We ran MACE-MPA-0 (machine-learned potential) on orthorhombic Fe2PdPtNi4 [Pmm2] (SL with (m, n) = (1, 1)) and found that its volume per atom is 12.5 Å³ per atom.